DFT results

With TASK, we obtain for interstitial O near the interface of amorphous Al2O3 on β-Ga2O3(-201) (3.1 Å into the amorphous Al2O3 from interface 1, bonded to 2 Al + 1 O at charge +2, bonded to 3 Al at charge -2) (remark: one site in one model; one charge is only metastable; the glass itself may hold the carrier; its depth differs with its charge; the same calculation in HSE06 missed its lab check) a (+2/+1) charge transition level above the VBM of β-Ga2O3 of 0.30 eV.
Calculations on the recoil ejection of H from the surface of α-cristobalite SiO2(101) with 4.9 F per nm², further modified by adding HF (4.9 per nm²) (kick along the outward normal to the H atom and not to its ligands, which has 1 H-F bond to the surface or its ligands and lies 1.16 Å below the highest atom, 1.63 nm² cell at 0 K) with r2SCAN+rVV10 on r2SCAN geometries (remark: not checked against measurements) yield a single-point removal energy of neutral H with no geometry optimization of 6.41 eV.